| compound | symmetry | method | calculated band gap [eV] |
|---|---|---|---|
| orthorhombic WPt | Pmma, No. 51 | TM | 0.0 |
| tetragonal Nb$_{10}$ReNi | I4/mmm, No. 139 | r2SCAN+rVV10 | 0.0 |